{"formula": "vacancy-compensated Sr-doped Pca2₁ Hf0.5Zr0.5O2, Sr on 3.12% of cation sites and vacancies on 1.56% of O sites", "case": "epitaxial constraint: polar phase (111), biaxial strain +1%, orientation of lowest energy for this phase, 1 SQS, Zr16Hf15SrO63", "xc": "r2SCAN+rVV10", "remark": "not checked against measurements", "energy above the polar Pca2_1 film [meV per formula unit]": 0.0}